1. Zr_Si near the interface of amorphous SiO$_2$ capped with orthorhombic Hf$_{0.5}$Zr$_{0.5}$O$_2$(100), 1.1 Å into the amorphous SiO2 from interface 1, at a site bonded to 4 O: HSE (remark: one site in one model; one charge is only metastable; this method missed its lab check) optical (-1 → 0) transition level above the o-Hf$_{0.5}$Zr$_{0.5}$O$_2$ VBM 4.32 eV, relaxation energy after the vertical transition from charge -1 to 0 1.28 eV, total mass-weighted displacement, 0/-1 4.4 amu^½ Å
2. Hf$_{0.75}$Zr$_{0.25}$O$_2$ (polar orthorhombic Pca2₁) doped with Ca on 6.25% of the cation sublattice and charge-balanced by vacancies on 3.12% of O sites, stress-free, one quasi-random Hf23Zr7Ca2O62 cell, uniform polarization reversal through the tetragonal structure: HSE06 on r2SCAN+rVV10 geometries (remark: not checked against measurements; the tetragonal structure is distorted) energy barrier for polarization reversal 48.2 meV per formula unit
3. pristine GaN(10$\bar{1}$0), surface N atom (bonded to 3 Ga, and to O of the adsorbate; 0.2 Å below the adsorbate-free surface's top heavy atom) beside adsorbed atomic O, coverage 1.01 per nm²: r2SCAN on r2SCAN+rVV10 geometries ground-state QTAIM charge of N -1.01 e, N Bader charge (core-hole state, incl. hole charge) -0.88 e
4. 4H-carborundum, Pd on the Si site ($\mathrm{Pd_{Si}}$), 4H polytype, charge -2, spin 1, on the hexagonal site of Si, about C3v symmetry, nucleus: C with 4 Si at 1.87 to 1.91 Å, 4.8 Å from the atom with the most spin, mean of 3 alike: PBEsol on HSE06 geometries (remark: the ground state is unsure) A$_{iso}$(¹³C) 2.58 MHz, b(¹³C) (where A∥ = a + 2b) 0.66 MHz, integrated spin magnetization in the atom's Voronoi volume 0.011 electrons